Crystal, Symmetry, experiment, Method, Remark, Result
Zn₂TiO₄ (zinc orthotitanate), "P4₁22, tetragonal", -, "at 0 K, r2SCAN", -, largest clamped electro-optic coefficient 0.29 pm/V; constant-strain EO figure of merit n³r in the most favorable direction 3.1 pm/V; max. n³r^S/ε (ε parallel to the field) 0.15 pm/V
TcIrPt, "Cmcm, orthorhombic", -, PBEsol, -, mean atomic volume 14.3 A^3/atom
KAuTe, "Pmma, orthorhombic", -, r²SCAN, -, ρ 5.90 g/cm3; ΔE vs. competing phases -48 meV/atom; E_coh 2.95 eV atom⁻¹
CdIn2Se4, P-42m, "band gap = 1.51 eV (α, 300 K, indirect, absorption)", DD-RSH-CAM with spin-orbit coupling, -, theoretical band gap Eg 2.15 eV
KCl (potassium chloride), "P6₃/mmc, hexagonal", "KCl (Fm-3m): cohesive energy = 154.6 kcal/mol; KCl (sylvine, Fm-3m): density = 1984 kg/m³", r²SCAN, -, ρ 1.60 g/cm3; E_coh 3.25 eV atom⁻¹
LiOH, I41/acd, "LiOH (tetragonal, P4/nmm): formation enthalpy = -484.9 kJ/mol (298 K)", r²SCAN, -, formation energy per atom -1.64 eV atom⁻¹
Hf₂ZnH₂, "I4/mmm, tetragonal", -, r²SCAN, -, formation energy per atom -0.40 eV atom⁻¹
ReSeS (rhenium sulfide selenide), "P1̄, triclinic", -, r2SCAN+rVV10, -, DOS effective mass of electrons mde 1.62 m_e; effective electron mass mn* in the direction of lowest mass 0.50 m_e; maximum directional electron effective mass 6.11 m_e; vertical energy gap from the conduction band edge to the next band up 0.76 eV; valence-band DOS effective mass 2.24 m_e; hole effective mass in the lightest direction 0.80 m_e
Sr2Mg14Cd3, R-3m, -, r²SCAN, -, hyperbolic bandwidth 0.00 eV; CIELAB chroma 1; perceptual lightness L* 91; a* (CIE 1976 L*a*b*) 1; CIELAB b* -1; smallest principal value of ħω_p 4.21 eV
Ba₂PtIrN₂, "C2/m, monoclinic", -, r²SCAN, -, mean atomic volume 23.1 A^3/atom
ordered CuTe₀.₂₅S₀.₇₅, "R3̄m, rhombohedral", -, r2SCAN+rVV10, -, ρ 5.31 g/cm3; ΔE vs. competing phases 43 meV/atom; E_coh 3.73 eV atom⁻¹; total DOS at the Fermi energy 0.41 per eV per atom
MgIn2, I4/mmm, -, r²SCAN, -, ρ 5.88 g/cm3; ΔE vs. competing phases 35 meV/atom; E_coh 2.24 eV atom⁻¹; total DOS at the Fermi energy 0.39 per eV per atom
Hg₃O₂(NO₃)₂, "R3̄m, rhombohedral", -, HSE06, -, theoretical min. direct gap 2.86 eV; theoretical electronic band gap Eg with SOC included 2.65 eV
K2LiCuSi4, Ama2, -, r²SCAN, -, magnetic moment per atom 0.00 μB per atom
NaBaAs, "F4̄3m, cubic", -, "r2SCAN+rVV10 with independent particles and HSE06's gap, where absorption reaches 1 per μm", "by direct transitions alone, 0.63 eV above the indirect gap", absorption onset (α = 1 μm⁻¹) 2.23 eV
Na₂TiF₆ (sodium hexafluorotitanate), "P321, trigonal", -, "at 0 K, r2SCAN", -, largest clamped electro-optic coefficient 0.27 pm/V; constant-strain EO figure of merit n³r in the most favorable direction 0.8 pm/V; max. n³r^S/ε (ε parallel to the field) 0.14 pm/V
ordered SnSe₀.₅S₀.₅, "Pmc2₁, orthorhombic", -, HSE06, -, magnetic moment per atom 0.00 μB per atom
V2ZnC, R-3m, -, r²SCAN, -, magnetic moment per atom 0.00 μB per atom
LiHg(BF4)F2, P1, -, r²SCAN, -, magnetic moment per atom 0.00 μB per atom
PdInSb, "I4/mmm, tetragonal", -, r²SCAN, -, formation energy per atom -0.31 eV atom⁻¹
Cs2PdCl4F, I4/mmm, -, r²SCAN, -, theoretical band gap Eg 0.81 eV
K₂Ta₄O₁₁, "R3̄c, rhombohedral", -, r²SCAN, -, mean atomic volume 12.4 A^3/atom
Lu₃Si₅H, "P6̄2m, hexagonal", -, r²SCAN, -, electrical resistivity of a square nanowire 8 nm wide at 300 K (r2SCAN) 62.8 μΩ·cm
V₃AlC, "Pm3̄m, cubic", -, PBEsol, -, formation energy per atom -0.31 eV atom⁻¹